DFT results

Within r2SCAN+rVV10, RbHg5Cl11 (C2/m) is found to have an avg. Bader vol. (Rb) of 27.7 Å³, an avg. Bader vol. (Hg) of 21.9 Å³ and an avg. Bader vol. (Cl) of 29.1 Å³.